First-principles data

[r2SCAN+rVV10] a-SiO2 slab with 4.1 surface OH per nm², reaction O-H* + RuCpEt(CO)2 → O-Ru(C5H5)(CO)2* + C2H6 (RuCpEt(CO)2 = dicarbonyl(cyclopentadienyl)(ethyl)ruthenium) at a full inhibitor layer of acetic acid (bound by AcOH + OH* → C2H3O2* + H2O; 3.4 per nm²), less one molecule per cell,, A = 1.45 nm² per cell (remark: one patch of a glass that a learned potential made; the slab has a lower form): length of the reacting H–C bond in the transition-state structure = 1.29 Å, length of the reacting Ru–O bond in the transition-state structure = 3.15 Å, length of the reacting O–H bond in the transition-state structure = 1.43 Å, length of the reacting Ru–C bond in the transition-state structure = 2.42 Å